mBEEF predicts that the barium magnesium aluminum germanide Ba$_2$Mg$_3$AlGe$_4$ (P$\bar{4}$m2) has a density of states within about 0.4 eV of the Fermi energy of 0.163 states/eV per atom.

DFT-HSE06 predicts that a neutral Ge monovacancy ($\mathrm{V_{Ge}}$) (site 2 of 2) in Ge$_2$BiGaTe$_5$ (R3m) (pure-element reservoirs, 36-atom supercell) (remark: doubtful: it includes the strain energy of another functional's geometry) has a formation enthalpy of 0.54 eV.

DFT-PBEsol predicts that a neutral O interstitial in LaPdIn4Ga2 (P4/mmm) (32-atom cell) has a density of states within about 0.4 eV of the Fermi energy of 0.305 states/eV per atom.

SevenNet-0 (machine-learned potential) predicts that the Ba-Pd-Ni-Zn compound BaPdNiZn (R3m) has a compression modulus of 50 GPa.

DFT-r2SCAN predicts that an ordered TlCl$_{0.6}$Br$_{0.4}$(0 1 0) slab (C2/m) (4.4 Å thin film) has a γ$_{surf}$ of 0.12 J/m².

r2SCAN+SOC gives a neutral Rh vacancy in Ir7Rh (Fm-3m) (32-atom cell) a density of states within about 0.4 eV of the Fermi energy of 1.025 states/eV per atom.

r2SCAN+D4 predicts that the (11$\bar{2}$0) face of copper indium oxide CuInO$_3$ (R3m) (8.5 Å thin film) (remark: doubtful: the cells may differ in a second way, such as a distortion that only some of them made, so their differences needn't come from the stated change) has a calculated band gap of 0.36 eV.

DFT-PBEsol gives a neutral Mg monovacancy ($\mathrm{V_{Mg}}$) (11-fold site) in Mg-Au-Bi compound Mg$_8$Au$_3$Bi$_2$ (Cmmm) (pure-element reservoirs, 26-atom supercell) a formation enthalpy of 1.36 eV.

DFT-PBEsol gives Ta on the vanadium site ($\mathrm{Ta_{V}}$) in Mg-V-Ga compound MgV$_2$Ga$_4$ (I4/mmm) (1 of 8 replaced) (remark: doubtful) a spin polarization around the Fermi energy of -1.21 %, a total spin magnetic moment of the cell of 0.198 μB and a largest single-site spin moment (m$_{max}$) of 0.977 μB.

DFT-PBEsol predicts that the (0001) surface of Ta4Nb3 (R-3m) (6.6 Å film) has a γ$_{surf}$ of 2.92 J/m².

r2SCAN-L gives RhSeSO8 (Cm) a net magnetization of 0.09 μ_B/atom.

vdW-DF-cx predicts that the (010) surface of Sr3Cu2O5 (Immm) (7.8 Å film) (remark: doubtful: it includes the strain energy of another functional's geometry) has a γ$_{surf}$ of 1.26 J/m².